Simulation summary

Compound	Method	Remark	Harmonic free energy of adsorption at 10 Pa (200 °C) [eV]	Harmonic free energy of adsorption at 10 Pa (300 °C) [eV]	Harmonic free energy of adsorption at 10 Pa (400 °C) [eV]
CH3NH2 adsorbed on η2-CuAl(001) terminated by Al and Cu (axes b < c < a)	optB88-vdW//rev-vdW-DF2	the same calculation in rev-vdW-DF2 missed its lab check on binding energies	-0.14	0.11	0.35